Simulation summary

[r2SCAN+rVV10] CaNbSe₃ (R3̄, rhombohedral): formation energy = -1.30 eV/atom